4H-SiC (P63mc), Sc on Si's site, on the 2a site with 4 C neighbours at a mean 1.88 Å by HSE06 hybrid DFT => Sc–C nearest-neighbour bond length for charge 0 2.09 Å, magnitude of the Sc displacement from its lattice site for defect charge 0 0.16 Å, Sc–C nearest-neighbour bond length for charge -1 2.10 Å, magnitude of the Sc displacement from its lattice site for defect charge -1 0.07 Å